We ran B3LYP-D4/C-PCM with no outer waters on [VOCl(H₂O)₄]⁺(aq) (spin-1/2, in a distorted octahedral environment) and found that its d(V–Cl) is 2.321 Å, its V–O distance (terminal oxo) is 1.579 Å, its distance from V to the nearest coordinated water oxygen is 2.058 Å and its d_max(V–OH2) is 2.301 Å.
We ran B3LYP-D4/C-PCM with no outer waters on aqueous [VCl6]⁻ (octahedral, singlet) and found that its d(V–Cl) is 2.278 Å.